Computed values

crystal, symmetry, case, theory, result
cadmium sulfide, "P63mc, #186", +2.4% shear strain between [11-20] and [1-100], CHGNet 0.3.0 (machine-learned potential), total energy per atom referenced to zero strain 0.522 meV per atom; tangential stress 0.250 GPa
In5AlP6, Cm, -1.5% uniaxial strain along [001], SevenNet-0 (machine-learned potential), "total energy per atom referenced to zero strain 1.122 meV per atom; uniaxial stress (+ tensile, − compressive) -0.922 GPa"
Co6HfZr2Si6, "C2/m, #12", +1.6% biaxial strain in the (001) plane, CHGNet 0.3.0 (machine-learned potential), total energy per atom referenced to zero strain 3.537 meV per atom; ⟨σ_∥⟩ (tension positive) 2.574 GPa
Na2ZnGe, "Cmcm, #63", +3.6% shear strain between [010] and [100], revPBE, total energy per atom referenced to zero strain 0.999 meV per atom; tangential stress 0.354 GPa